Crystal & Symmetry & Theory & Undoped Seebeck coefficient at 900 K in the density-of-states scattering model [μV/K] \\
\hline
GaSe2 & P1 & HSE06 with spin–orbit coupling & -816 \\
tetragonal ordered ZnGe$_{0.5}$Si$_{0.5}$P$_2$ & #82 & HSE06 with spin–orbit coupling & -233 \\